Mn diffusion along the Σ11 (113)[1-10] symmetric tilt grain boundary in fcc Rh by RPBE (remark: the same calculation in r2SCAN missed its lab check) → energy of substitutional Mn relative to the lowest-energy Mn configuration there 0.00 eV, relative stability of the Mn_Rh–V_Rh pair (energy above the most stable Mn state there) 1.35 eV, energy of the Mn interstitial/interstitialcy relative to the lowest-energy Mn configuration there 2.31 eV